Calculated properties

Lu4Hf3O12 (P-1, no. 2), Hf antisite on the Lu site, Wyckoff position 2i (0.39, 0.7, 0.87), at the chemical potential limit that most favours the defect by r2SCAN with HSE06 band edges (remark: further charges may be stable) => midgap formation energy -1.31 eV
Sr2ScTaO6 (P2_1/c, no. 14), W substituting for Ta, under the most favorable growth conditions for the defect by r2SCAN with HSE06 band edges (remark: further charges may be stable) => midgap formation energy -1.40 eV
layered perovskite lanthanum dititanate (P2_1, no. 4), Zr substituting for La, under growth conditions most conducive to the defect, on the 2a site at (0.28, 0.1, 0.61) by r2SCAN with HSE06 band edges => midgap formation energy -0.75 eV
polar orthorhombic hafnia (Pca2_1, no. 29), Fe substituting for Hf, under the most favorable growth conditions for the defect by r2SCAN with HSE06 band edges => midgap formation energy 0.27 eV
ZnInAlO4 (Cmcm, no. 63), Mn substituting for Zn, under the most favorable growth conditions for the defect by r2SCAN with HSE06 band edges (remark: further charges may be stable) => midgap formation energy 0.10 eV
Zr3TiO8 (I-42m), Nb on Zr's site, site 4d at 0 0.5 0.25, in the growth that favours it most by r2SCAN with HSE06 band edges (remark: further charges may be stable) => midgap formation energy -0.93 eV
pyrochlore yttrium pyrogermanate, Al substituting for Ge, under the most favorable growth conditions for the defect by r2SCAN with HSE06 band edges (remark: further charges may be stable) => midgap formation energy 0.14 eV
CaLu2O4 (Pnma, no. 62), Ca self-interstitial, under the most favorable growth conditions for the defect by r2SCAN with HSE06 band edges (remark: further charges may be stable) => midgap formation energy 2.26 eV
BaZn3Sn4O12 (Im-3, no. 204), Sn vacancy, under the most favorable growth conditions for the defect by r2SCAN with HSE06 band edges => midgap formation energy 6.37 eV
BaAl4O7 (Pnma, no. 62), Ba self-interstitial, under the most favorable growth conditions for the defect by r2SCAN with HSE06 band edges (remark: further charges may be stable) => midgap formation energy 0.53 eV
SrSnF6 (Fm-3m), Al on Sn's site, in the growth that favours it most by r2SCAN with HSE06 band edges (remark: further charges may be stable) => midgap formation energy 0.93 eV
Lu4Zr3O12 (P1, no. 1), Nb substituting for Zr, under growth conditions most conducive to the defect, on the 1a site at (0.39, 0.69, 0.86) by r2SCAN with HSE06 band edges => midgap formation energy -0.85 eV
zinc silicate-III (Pnma, no. 62), Cl substituting for O, 8d (0.16, 0.55, 0.8), at the defect's most favourable chemical potentials by r2SCAN with HSE06 band edges => midgap formation energy 0.73 eV
lithium orthoniobate (I-43m, no. 217), Cl substituting for O, 24g position, fractional coordinates 0.12, 0.12, 0.64, growth environment where the defect forms most readily by r2SCAN with HSE06 band edges => midgap formation energy 0.76 eV
Hf2ON2 (P1, no. 1), Fe substituting for Hf, under growth conditions most conducive to the defect, on the 1a site at (0.53, 0.76, 0.72) by r2SCAN with HSE06 band edges (remark: further charges may be stable) => midgap formation energy 2.87 eV
Rb2Na3ReO6 (C2/m, no. 12), Rb self-interstitial, under the most favorable growth conditions for the defect by r2SCAN with HSE06 band edges (remark: further charges may be stable) => midgap formation energy 0.05 eV
Ba2Bi2O7 (Imma), interstitial Ba, in equilibrium with the phases into which the crystal would decompose by r2SCAN with HSE06 band edges (remark: further charges may be stable) => midgap formation energy 2.64 eV
Rb2NaAl6F21 (C2, no. 5), Rb antisite on the Na site, under the most favorable growth conditions for the defect by r2SCAN with HSE06 band edges (remark: By its imaginary polar vibration the perfect crystal would distort at 0 K, and these numbers are for the undistorted form) => midgap formation energy 0.72 eV
Na5Hf2F13 (C2/m, no. 12), Na antisite on the Hf site, under the most favorable growth conditions for the defect by r2SCAN with HSE06 band edges => midgap formation energy 0.86 eV
KBOF2 (P2_1/c, no. 14), Pr substituting for K, 4e site, x = 0.35, y = 0.72, z = 0.85, in the growth limit that most favours the defect by r2SCAN with HSE06 band edges (remark: further charges may be stable) => midgap formation energy 1.78 eV
BaMgO2 (Cmcm, no. 63), K substituting for Ba, under the most favorable growth conditions for the defect by r2SCAN with HSE06 band edges (remark: further charges may be stable) => midgap formation energy -0.53 eV
magnesium orthogermanate (Imma, no. 74), Ge antisite on the Mg site, 4c site (0.25, 0.25, 0.25), most favorable growth conditions for this defect by r2SCAN with HSE06 band edges (remark: further charges may be stable) => midgap formation energy -1.13 eV
Ga4SiO8 (C2/m, no. 12), Al substituting for Si, under the most favorable growth conditions for the defect by r2SCAN with HSE06 band edges (remark: further charges may be stable) => midgap formation energy -0.39 eV
Ba2NdSbO6 (R-3, no. 148), Nd antisite on the Ba site, under the most favorable growth conditions for the defect by r2SCAN with HSE06 band edges => midgap formation energy 0.90 eV